[HSE06@PBE] C4PdPtRb4 (P-3m1): computed Eg^dir = 2.274 eV